compound & space group & case & functional & remark & result \\
\hline
Sr$_3$AlIn$_2$ & P4/mmm, #123 & - & DFT-r2SCAN & doubtful & density of states within about 0.2 eV of the Fermi level 0.536 states/eV per atom \\
Y$_2$NiZnSi$_2$ & Pmm2, #25 & at 5 GPa & DFT-r2SCAN & without LO-TO splitting & highest zone-center phonon frequency 395 cm⁻¹ \\